Calculated properties

When ZnHgB4C2Si2 in Pm is calculated with DFT (PBEsol), the electronic density of states near the Fermi level (within about 0.4 eV) is 0.124 states/eV per atom.
When CSi3 in R3m, No. 160 is calculated with revTPSS (remark: doubtful), the electronic density of states near the Fermi level (within about 0.4 eV) is 0.204 states/eV per atom.
When Ge2Ga2Te5 in P-3m1, No. 164 is calculated with DFT (r2SCAN), the electronic density of states near the Fermi level (within about 0.4 eV) is 0.394 states/eV per atom.
We ran r2SCAN+rVV10 on the point defect O_B (site 3 of 3) in hP12-tungsten diboride in P6_3/mmc, No. 194 (12.5% O-doped) and found that its electronic density of states near the Fermi level (within about 0.4 eV) is 0.318 states/eV per atom.
When the neutral point defect V_Si (site 1 of 4) in MoW3Si8 in P2/m, No. 10 (periodic cell with 24 atoms) is calculated with rev-vdW-DF2, the electronic density of states near the Fermi level (within about 0.4 eV) is 0.362 states/eV per atom.
We ran DFT (PBEsol) on the neutral point defect V_N (site 2 of 2) in Hf4CN2 in Cmme, No. 67 (periodic cell with 28 atoms) and found that its electronic density of states near the Fermi level (within about 0.4 eV) is 0.463 states/eV per atom.
We ran DFT (LDA) on the point defect As_Sb (next to 3 Ga and 1 In) in CuPt-ordered GaInSb2 in R3m, No. 160 (substitution level 1/14) and found that its electronic density of states near the Fermi level (within about 0.4 eV) is 0.061 states/eV per atom.
When the point defect Ag_Ni (next to 4 Fe, 4 Mn and 4 Ni) in Ni7Fe3Mn2 in Fmmm, No. 69 (7.14% Ag-doped) is calculated with DFT (PBEsol), the electronic density of states near the Fermi level (within about 0.4 eV) is 1.039 states/eV per atom, the degree of spin polarisation around EF is -15.29 %, the total spin magnetic moment of the cell is 35.9 μB and the maximum local spin moment is 2.851 μB.
When the point defect Zr_Ta in WTaHf2C3 in R3m, No. 160 (substitution level 1/4) is calculated with DFT (PBE), the electronic density of states near the Fermi level (within about 0.4 eV) is 0.445 states/eV per atom.
We ran DFT (PBE) on Ni2Lu Laves phase in Fd-3m, No. 227 and found that its electronic density of states near the Fermi level (within about 0.4 eV) is 0.751 states/eV per atom.
When AlAgCu4 in Pm, No. 6 is calculated with DFT (PBE), the electronic density of states near the Fermi level (within about 0.4 eV) is 0.306 states/eV per atom and the alloy formation enthalpy from the P2/m parent compounds Cu5Al and Ag5Al is 42.92 meV atom⁻¹.
When NbTa2N3 in Ima2, No. 46 is calculated with DFT (PBE), the electronic density of states near the Fermi level (within about 0.4 eV) is 0.110 states/eV per atom.